Simulation summary

Q: What does DFT (PBEsol) give for C in an interstitial position in β-silicon nitride (net charge -2 e)?
A: The nearest-neighbor C–N distance is 1.49 Å, the bond-stretching force constant k between C and its nearest N neighbor is 17.4 eV/Å², the distance between C and its 2 nearest Si neighbours is 1.81 Å, the longitudinal force constant Φ_L(C–Si) for the 2 Si atoms nearest to C is 17.0 eV/Å², the C–Si distance (3rd nearest Si atom) is 1.84 Å and the C–Si stretching force constant for the 3rd nearest Si atom is 14.3 eV/Å².